Computed values

According to r²SCAN+rVV10, HfCl4 adsorbed on a full inhibitor layer of pinacolborane (bound by HBpin + H* → BC6H12O2* + H2; 3.3 per nm²), less one molecule per cell, on amorphous HfO2 with 6.7 OH per nm² (1.19 nm² cell) (remark: it binds more strongly between the inhibitors; one patch of a glass that a learned potential made) has a minimum Hf(molecule)–H(inhibitor) distance of 3.18 Å, a Hf height of the precursor above the pristine layer's top heavy atom of -1.1 Å and a net molecular charge in the adsorbed state (Bader partitioning) of 0.01 e.